Crystal & Symmetry & System & Functional & Remark & Result \\
\hline
the reaction CH3NH2* → CH3* + NH2* on Al/Ni-terminated NiAl(110) & - & - & rev-vdW-DF2 & this method missed its lab check & activation barrier relative to the adsorbed reactant 2.17 eV; E$_{TS}$ − E(gas-phase reactant) 1.09 eV \\
amorphous phase of InGaZnO$_{4}$ (3 K/ps quench) & - & O atom (of a hydroxyl; neighbours In at 2.13 Å (which has 6 O), Zn at 2.29 Å (5 O), In at 2.35 Å (6 O); H at 1.002 Å; 1.0 Å from the defect) at interstitial H (charge -1; as a hydroxyl; nearest metals Ga at 2.4 Å, Zn at 2.6 Å, Ga at 2.6 Å, In at 2.7 Å and In at 2.9 Å) & LAK on r²SCAN geometries & such values missed their lab check; a learned potential made the glass; metals trap two of the electrons, and in HSE06 such forms are almost never as stable as charge +1; includes a lasting rearrangement of the glass & ¹⁷O QCC (C_Q) -3.33 MHz; quadrupolar asymmetry parameter η$_{Q}$ 0.17 \\
NbCl$_{5}$(ads) on clean Rh(111) & - & 1.01 intact molecules per nm² & r²SCAN+rVV10 & at best metastable, as a reacted form is lower in r2SCAN+rVV10 & shortest Nb_ads–Rh_surf bond distance 2.42 Å; shortest Cl_ads–Rh_surf bond distance 2.38 Å; largest-magnitude change in Nb-Cl bond length on adsorption (signed) 0.370 Å \\
Zr2Zn & I4/mmm & r2SCAN structure & r²SCAN + Boltzmann transport with a constant mean free path & this method missed its lab check; the lattice has imaginary phonons at 295 K in one or more functionals & ordinary low-field Hall coefficient R$_{H}$ for B ∥ a at 295 K (negative for electrons) -1.67 ×10⁻¹⁰ m³/C; low-field ordinary Hall coefficient R$_{H}$ at 295 K for B ∥ c -1.22 ×10⁻¹⁰ m³/C; ordinary ⟨R$_{H}$⟩ (295 K, B → 0, orientation average) -1.52 ×10⁻¹⁰ m³/C \\
the gas-phase dissociation NH2OH⁻ (in loosely held pieces) → H2NO⁻ + H & - & parent molecule: hydroxylamine & ωB97M-V//ωB97X-D3(BJ) & not checked against measurements; the ion is at best metastable & dissociation energy D_0 2.91 eV \\
gaseous TeCl(NEtMe) & - & name: chloro(ethylmethylamido)tellurium & binary-encounter-Bethe (BEB) theory on Hartree-Fock orbitals with an ωB97M-V threshold & not checked against measurements & total electron impact ionisation cross-section at 70 eV 18.0 Å²; total electron impact ionisation cross-section at 100 eV 17.3 Å²; total electron impact ionisation cross-section at 200 eV 13.4 Å²; total electron impact ionisation cross-section at 500 eV 7.68 Å²; total electron impact ionisation cross-section at 1000 eV 4.62 Å² \\
amorphous HfO$_{2}$ surface with an initial OH density of 6.7 nm⁻², after uptake of 3.3 HCl nm⁻² & - & removal of one surface atom as H2O(g), surface area of 1.20 nm² per cell & r²SCAN+rVV10 & not checked against measurements; a rebuilt layer, which a real surface needn't reach; an upper bound; one patch of a glass that a learned potential made & ΔE$_{removal}$ at the most favorable site found, with any ligands drawn from the surface 1.04 eV \\
Si$_{0.5}$Ge$_{0.5}$(100)-(2×1), with one Cl on each dimer atom, after replacing 4.9 Cl per nm² by F & - & reaction Cl(surface) + 1/2 F2(g) → F(surface) + 1/2 Cl2(g), surface area of 1.23 nm² per cell & HSE06//r²SCAN+rVV10 & r2SCAN+rVV10 missed its lab check on metals; a rebuilt layer, which a real surface needn't reach; one random arrangement of the alloy & cumulative average reaction energy up to this coverage, starting from zero -2.00 eV \\
adsorbate-free Mo(110) & - & surface Mo atom (bonded to 10 Mo, and to N of the adsorbate; 0.2 Å above the adsorbate-free surface's top heavy atom; one of 3 alike) beside intact adsorbed ZrCp(NMe2)3, surface coverage 0.89 nm⁻² & r²SCAN+rVV10 & - & d$_{min}$(Mo–Mo) 2.65 Å; longest Mo–Mo bond 3.23 Å; length of the Mo-N bond to the adsorbed species 2.28 Å \\
CHCHCHCCH* → CHCHCHC* + CH* on CoSi(100) & - & - & non-spin-polarized r²SCAN+rVV10//rev-vdW-DF2 & the same calculation in rev-vdW-DF2 missed its lab check; these minima needn't be the lowest & forward reaction barrier relative to the local minimum directly before the TS 1.286 eV; E$_{TS}$ − E(local minimum just after the TS) 1.010 eV \\
4H-SiC & P63mc & Be on C's site, on the quasi-cubic site of C, net spin 0 μB at charge +2 and 1 μB at charge +1, in a metastable form at charge +1 & DD-r²SCAN & it has rearranged away from the named sites; one charge is never the lowest (negative U) & configuration-coordinate difference ΔQ between the q = +2 and q = +1 equilibrium geometries 1.64 amu^½ Å; largest single-atom relaxation between charge states +2 and +1 0.18 Å \\
quartz (SiO$_{2}$) & P3$_{2}$21 & fluorine–vacancy complex (F$_{O}$–V$_{Si}$), spin-1/2 center with charge -2 and roughly C1 symmetry & r²SCAN on HSE06 geometries & HSE06, which gave the structure, may spread the hole too far & sum of F atomic spin populations 0.00 electrons; sum of O atomic spin populations 0.98 electrons; sum of Si atomic spin populations 0.02 electrons \\